Simulation summary

formula; case; method; remark; result
free-standing HfO2 slab (parent phase: monoclinic P21/c, orientation: (-111), cation layers: 6); indium doping in the second cation plane, 2 In in place of Hf plus 1 O vacancy per 44 Å², bare surfaces; one-shot HSE06 on r2SCAN+rVV10 orbitals and geometries; "not checked against measurements; includes a move of the O vacancy to the surface"; solution energy per indium atom from bixbyite In2O3, releasing monoclinic HfO2 0.741 eV per In
unsupported w-ZnO(0001) film (P6_3mc, 7 cation layers); 2×2 cell, with 2 × (OH⁻ added on the positive face and H⁺ added on the negative face), doped with 1 In for Zn and 1 N for O per 36 Å² cell, dopants in the outermost cation layer at the polarization's negative face; r2SCAN on r2SCAN+rVV10 geometries; not checked against measurements; solution energy (taking up bixbyite In2O3 and NH3 and giving off wurtzite ZnO and H2O) 1.191 eV per In